Simulation summary

1. Mg4S3Te (P3m1), Cl_S center (site 3 of 3), 16.7% Cl-doped: PBEsol+D3(BJ) (remark: doubtful) total spin magnetic moment of the cell 0.225 Bohr magnetons, maximum local spin moment 0.028 Bohr magnetons
2. CdZnS2 (R3m), Vac_Cd^{0} center, 28-atom host supercell: DFT (LDA) (remark: doubtful) total spin magnetic moment of the cell 0.467 Bohr magnetons, maximum local spin moment 0.093 Bohr magnetons
3. Mg2Cd3Te5 (P1), Sb substituting for Te (site 5 of 5), 1 in 15: LAK (remark: doubtful: the moment doesn't fit the electron count, so bands are partly filled on this k-mesh) total spin magnetic moment of the cell 0.553 Bohr magnetons, maximum local spin moment 0.102 Bohr magnetons
4. Li4PbSe2I2 (P4/mmm), Vac_Se^{0} center, 36-atom host supercell: DFT-PBEsol (remark: doubtful: the moment doesn't fit the electron count, so bands are partly filled on this k-mesh) total spin magnetic moment of the cell 1.296 Bohr magnetons, maximum local spin moment 0.298 Bohr magnetons
5. Ge2Si (P3m1), Vac_Ge^{0} center (site 8 of 8), 36-atom host supercell: DFT-HSE06 (remark: doubtful: a missing or small moment may come from starting with too little spin, or none) total spin magnetic moment of the cell 0.000 Bohr magnetons, maximum local spin moment 0.000 Bohr magnetons
6. GeSi5N8 (I-4), B_Si center (site 2 of 2), site fraction 1/20: DFT-r2SCAN total spin magnetic moment of the cell 1 Bohr magnetons, maximum local spin moment 0.068 Bohr magnetons
7. AlGaB4N6 (Pm), Vac_N^{0} center (site 3 of 6), 24-atom host supercell: DFT-r2SCAN total spin magnetic moment of the cell 0.999 Bohr magnetons, maximum local spin moment 0.314 Bohr magnetons
8. InGaAlN3 (P3m1), Pb_Al center (site 1 of 2), site fraction 1/6: PBE+D3(BJ) (remark: doubtful) total spin magnetic moment of the cell 0.000 Bohr magnetons, maximum local spin moment 0.000 Bohr magnetons
9. ScGaAl2N4 (Pm), Zn_Ga center, site fraction 1/4: DFT-PBEsol (remark: doubtful: the cell isn't fully relaxed) total spin magnetic moment of the cell 1 Bohr magnetons, maximum local spin moment 0.154 Bohr magnetons
10. γ-Ge3N4 (Fd-3m), In substituting for Ge (4-fold site), 16.7% In: DFT-PBE total spin magnetic moment of the cell 0.993 Bohr magnetons, maximum local spin moment 0.130 Bohr magnetons
11. Cd4Hg2STe5 (P3m1), neutral Cd vacancy (site 4 of 4), 36-atom cell: DFT-PBE (remark: doubtful) total spin magnetic moment of the cell 0.211 Bohr magnetons, maximum local spin moment 0.026 Bohr magnetons
12. Ba2H6CoO6 (P21/c), Cr_Co center, site fraction 1/4: DFT-PBE total spin magnetic moment of the cell 13 Bohr magnetons, maximum local spin moment 2.957 Bohr magnetons
13. B20 CoSi (P213), Fe_Co center, 25% Fe-doped: DFT-PBE total spin magnetic moment of the cell 0.976 Bohr magnetons, maximum local spin moment 0.418 Bohr magnetons
14. full-Heusler NbFe2Al (Fm-3m), Mo_Nb center, site fraction 1/8: DFT-PBE (remark: doubtful) total spin magnetic moment of the cell 0.454 Bohr magnetons, maximum local spin moment 0.047 Bohr magnetons
15. Ge3SiO8 (C2), In_Ge center (site 2 of 2), site fraction 1/6: DFT-PBEsol total spin magnetic moment of the cell 1 Bohr magnetons, maximum local spin moment 0.167 Bohr magnetons
16. NaNCO (R3m), Hg_Na center, site fraction 1/8: PW91 total spin magnetic moment of the cell 0.907 Bohr magnetons, maximum local spin moment 0.360 Bohr magnetons
17. wurtzite AlN, C_N center, 5.56% C-doped: DFT-r2SCAN total spin magnetic moment of the cell 0.998 Bohr magnetons, maximum local spin moment 0.315 Bohr magnetons
18. Mg2SnSiN4 (I-4), neutral Sn vacancy, 32-atom cell: DFT-r2SCAN total spin magnetic moment of the cell 4 Bohr magnetons, maximum local spin moment 0.566 Bohr magnetons
19. SiS2, In_Si center in a sheet, site fraction 1/8: DFT-PBE total spin magnetic moment of the cell 1 Bohr magnetons, maximum local spin moment 0.158 Bohr magnetons
20. InGaO3 (R-3), Vac_Ga^{0} center, 40-atom host supercell: DFT-PBEsol total spin magnetic moment of the cell 2.999 Bohr magnetons, maximum local spin moment 0.374 Bohr magnetons
21. Cs2NaYF6 (Fm-3m), S_F center, 8.33% S-doped: DFT-PBEsol total spin magnetic moment of the cell 1 Bohr magnetons, maximum local spin moment 0.445 Bohr magnetons
22. Mg2CdZnO4 (C2/m), N_O center (next to 1 Cd, 3 Mg and 2 Zn), 25% N-doped: DFT-r2SCAN (remark: doubtful) total spin magnetic moment of the cell 1 Bohr magnetons, maximum local spin moment 0.533 Bohr magnetons
23. Hf2Si3C5 (P3m1), P_C center (site 5 of 5), site fraction 1/15: AM05 (remark: doubtful: the moment doesn't fit the electron count, so bands are partly filled on this k-mesh) total spin magnetic moment of the cell 0.746 Bohr magnetons, maximum local spin moment 0.069 Bohr magnetons
24. W2Mo2S7Se (P3m1), vanadium dopant on a Mo site (next to 3 S and 3 Se), 25% V-doped: vdW-DF-C09 (remark: doubtful: the moment doesn't fit the electron count, so bands are partly filled on this k-mesh) total spin magnetic moment of the cell 0.750 Bohr magnetons, maximum local spin moment 0.714 Bohr magnetons